First-principles data

Task: estimate the r²SCAN result for Ca₃SbO₆ (space group R-3, #148).
Answer: volume dependence of the magnetic moment, ∂ln m/∂ln V 0.13 and bulk modulus B 106 GPa

Q: What does r²SCAN give for ZrNbMn (space group I4mm)?
A: The Nb quadrupolar coupling magnitude is 45.9 MHz, the highest-frequency Nb NQR line is 7.65 MHz, the manganese electric field gradient (V_zz) is -0.36 ×10²¹ V/m², the EFG asymmetry parameter η at the Mn site is 0.00, the Mn quadrupolar coupling magnitude is 2.90 MHz and the highest-frequency Mn NQR line is 0.870 MHz.